Calculations on a freestanding [110]-oriented nanowire, 0.99 nm in diameter, of cobalt (Co) (No. 225) (18 atoms per unit cell) with RPBE on rescaled PBEsol geometries (remark: not checked against measurements) yield an energy per atom relative to the bulk crystal at 0 K of 0.590 eV per atom and an excess energy normalized by the nominal surface area at 0 K of 2.14 J m⁻².

With PBEsol on rescaled r2SCAN geometries, we obtain for a self-supporting film (orientation (100), thickness 3.9 nm) of Al1 Pt1 (No. 198) (32 atomic layers, both surfaces Al/Pt-terminated and cleaved 0.92 Å above the next Al/Pt layer) (remark: not checked against measurements) an energy per atom relative to the bulk crystal at 0 K of 0.076 eV per atom and an excess energy normalized by the nominal surface area at 0 K of 1.64 J m⁻².

Calculations on a free-standing 1.16 nm thick (100) film of Mo3Si (Pm-3n) (9 atomic layers, both faces Mo/Si-terminated) with r²SCAN (remark: not checked against measurements) yield a per-atom excess energy E_exc vs. bulk (0 K, extra atoms vs. diamond Si) of 0.372 eV per atom and a nominal-area surface energy γ (0 K, excess atoms at the chemical potential of bulk Si in the diamond structure) of 2.37 J m⁻².

Calculations on a self-supporting film (orientation (10-10), thickness 1.78 nm) of ditantalum nitride (Ta2N) (No. 164) (20 atomic planes, both surfaces truncated at the Ta plane 0.89 Å above the next Ta plane) with r²SCAN (remark: not checked against measurements; magnetic here, unlike the bulk, perhaps spuriously) yield an E − E_bulk per atom (0 K, μ of excess atoms set to that of metallic Ta) of 0.257 eV per atom and a surface energy per nominal area at 0 K (excess atoms referenced to Ta metal) of 2.73 J m⁻².

With RPBE on rescaled r2SCAN geometries, we obtain for a self-supporting film (orientation (112), thickness 1.83 nm) of titanium trialuminide (Al3Ti) (No. 139) (D0₂₂ (tI8) structure, thickness 8 atomic layers) (remark: not checked against measurements) an energy per atom relative to the bulk crystal at 0 K of 0.152 eV per atom and an excess energy normalized by the nominal surface area at 0 K of 1.38 J m⁻².

Calculations on a freestanding [110]-oriented nanowire, 0.84 nm in diameter, of ditantalum silicide (Ta2Si) (No. 140) (Ta20Si10 per period, 30 atoms in total) with RPBE on rescaled r2SCAN geometries (remark: not checked against measurements; partly reconstructed from the ideal cut) yield an energy per atom relative to the bulk crystal at 0 K of 1.226 eV per atom and an excess energy normalized by the nominal surface area at 0 K of 2.52 J m⁻².

With r²SCAN, we obtain for a freestanding [110]-oriented nanowire, 1.01 nm in diameter, of Al1 Sc1 (No. 221) (Al10Sc10 per period, 20 atoms in total) (remark: not checked against measurements; magnetic here, unlike the bulk, perhaps spuriously) an energy per atom relative to the bulk crystal at 0 K of 0.748 eV per atom and an excess energy normalized by the nominal surface area at 0 K of 1.58 J m⁻².

Calculations on a self-supporting film (orientation (001), thickness 1.83 nm) of zirconium disilicide (ZrSi2) (No. 63) (10-layer slab) with PBEsol on rescaled r2SCAN geometries (remark: not checked against measurements) yield an energy per atom relative to the bulk crystal at 0 K of 0.190 eV per atom and an excess energy normalized by the nominal surface area at 0 K of 1.69 J m⁻².

With RPBE on rescaled r2SCAN geometries, we obtain for a self-supporting film (orientation (0001), thickness 2.4 nm) of tantalum disilicide (TaSi2) (No. 180) (11-layer slab) (remark: not checked against measurements) an energy per atom relative to the bulk crystal at 0 K of 0.167 eV per atom and an excess energy normalized by the nominal surface area at 0 K of 2.19 J m⁻².

Calculations on a free-standing 0.94 nm diameter [100] nanowire of PtAl2 (Fm-3m) (24 atoms per repeat, as Al16Pt8) with PBEsol on rescaled r2SCAN geometries (remark: not checked against measurements) yield an energy per atom relative to the bulk crystal at 0 K of 0.767 eV per atom and an excess energy normalized by the nominal surface area at 0 K of 1.69 J m⁻².

Calculations on a freestanding [100]-oriented nanowire, 0.64 nm in diameter, of dinickel silicide (Ni2Si) (No. 62) (Ni10Si5 per period, 15 atoms in total) with r²SCAN (remark: not checked against measurements; partly reconstructed from the ideal cut; magnetic here, unlike the bulk, perhaps spuriously) yield an energy per atom relative to the bulk crystal at 0 K of 1.044 eV per atom and an excess energy normalized by the nominal surface area at 0 K of 2.52 J m⁻².

With r²SCAN, we obtain for a self-supporting film (orientation (100), thickness 0.21 nm) of dimolybdenum nitride (Mo2N) (No. 141) (1 monolayer) (remark: not checked against measurements; magnetic here, unlike the bulk, perhaps spuriously) an energy per atom relative to the bulk crystal at 0 K of 1.606 eV per atom and an excess energy normalized by the nominal surface area at 0 K of 2.29 J m⁻².

With RPBE on rescaled r2SCAN geometries, we obtain for a freestanding [010]-oriented nanowire, 0.93 nm in diameter, of Ru2 Si1 (No. 62) (Ru14Si7 per period, 21 atoms in total) (remark: not checked against measurements) an energy per atom relative to the bulk crystal at 0 K of 0.839 eV per atom and an excess energy normalized by the nominal surface area at 0 K of 2.36 J m⁻².

Calculations on a freestanding [100]-oriented nanowire, 1.01 nm in diameter, of tantalum carbide (TaC) (No. 225) (Ta16C16 per period, 32 atoms in total) with r²SCAN (remark: not checked against measurements) yield an energy per atom relative to the bulk crystal at 0 K of 0.587 eV per atom and an excess energy normalized by the nominal surface area at 0 K of 2.13 J m⁻².

Calculations on a self-supporting film (orientation (101), thickness 1.88 nm) of Al3 Hf1 (No. 139) (D0_22, 21-layer slab, both surfaces Al-terminated, cleavage plane 0.90 Å above the next Al plane) with RPBE on rescaled r2SCAN geometries (remark: not checked against measurements; partly reconstructed from the ideal cut) yield an E − E_bulk per atom (0 K, μ of excess atoms set to that of metallic Al) of 0.151 eV per atom and a surface energy per nominal area at 0 K (excess atoms referenced to Al metal) of 1.31 J m⁻².

With PBEsol on rescaled r2SCAN geometries, we obtain for a free-standing 0.85 nm diameter [2-1-10] nanowire of Ni2Al3 (P-3m1) (17 atoms per repeat, as Al10Ni7) (remark: not checked against measurements) an E − E_bulk per atom (0 K, μ of excess atoms set to that of metallic Ni) of 0.867 eV per atom and a surface energy per nominal area at 0 K (excess atoms referenced to Ni metal) of 2.20 J m⁻².

With RPBE on rescaled r2SCAN geometries, we obtain for a self-supporting film (orientation (110), thickness 2.96 nm) of rhodium (Rh) (No. 225) (22-layer slab) (remark: not checked against measurements) an energy per atom relative to the bulk crystal at 0 K of 0.126 eV per atom and an excess energy normalized by the nominal surface area at 0 K of 2.11 J m⁻².

With PBEsol on rescaled r2SCAN geometries, we obtain for a self-supporting film (orientation (001), thickness 0.71 nm) of Al3 Os2 (No. 139) (5 atomic planes, both surfaces ending in Al 1.26 Å above the adjacent Os plane as cut) (remark: not checked against measurements) an energy per atom relative to the bulk crystal at 0 K of 0.424 eV per atom and an excess energy normalized by the nominal surface area at 0 K of 1.76 J m⁻².

With r2SCAN on rescaled PBEsol geometries, we obtain for a freestanding [110]-oriented nanowire, 0.99 nm in diameter, of nickel (Ni) (No. 225) (18 atoms per unit cell) (remark: not checked against measurements) an energy per atom relative to the bulk crystal at 0 K of 0.654 eV per atom and an excess energy normalized by the nominal surface area at 0 K of 2.46 J m⁻².

With r²SCAN, we obtain for a self-supporting film (orientation (0001), thickness 0.39 nm) of Al3 Ir1 (No. 194) (3 atomic planes thick, aluminum outermost on each side, initially 1.32 Å from the aluminum–iridium plane beneath) (remark: not checked against measurements; magnetic here, unlike the bulk, perhaps spuriously) an energy per atom relative to the bulk crystal at 0 K of 0.856 eV per atom and an excess energy normalized by the nominal surface area at 0 K of 1.74 J m⁻².

With RPBE on rescaled r2SCAN geometries, we obtain for a freestanding [110]-oriented nanowire, 0.57 nm in diameter, of purple plague (AuAl2) (No. 225) (Al4Au2 per period, 6 atoms in total) (remark: not checked against measurements; partly reconstructed from the ideal cut; run without spin, though it may be magnetic) an energy per atom relative to the bulk crystal at 0 K of 0.882 eV per atom and an excess energy normalized by the nominal surface area at 0 K of 1.08 J m⁻².

With r²SCAN, we obtain for a free-standing 0.38 nm thick (111) film of TaN (Fm-3m) (3 atomic layers, both faces Ta-terminated) (remark: not checked against measurements) an E − E_bulk per atom (0 K, μ of excess atoms set to that of metallic Ta) of 0.814 eV per atom and a surface energy per nominal area at 0 K (excess atoms referenced to Ta metal) of 2.33 J m⁻².

With RPBE on rescaled r2SCAN geometries, we obtain for a freestanding [110]-oriented nanowire, 0.65 nm in diameter, of diplatinum silicide (Pt2Si) (No. 139) (Pt8Si4 per period, 12 atoms in total) (remark: not checked against measurements; partly reconstructed from the ideal cut) an energy per atom relative to the bulk crystal at 0 K of 0.816 eV per atom and an excess energy normalized by the nominal surface area at 0 K of 1.34 J m⁻².

Calculations on a self-supporting film (orientation (11-20), thickness 0.42 nm) of Al3 Pd2 (No. 164) (2-layer slab) with PBEsol on rescaled r2SCAN geometries (remark: not checked against measurements) yield an energy per atom relative to the bulk crystal at 0 K of 0.718 eV per atom and an excess energy normalized by the nominal surface area at 0 K of 1.53 J m⁻².